Simulation summary

OFR2 gives AuIn in P63/mmc a density of states within about 0.2 eV of the Fermi level of 0.424 states/eV per atom and a mean Fermi velocity of 10.24 10⁵ m/s.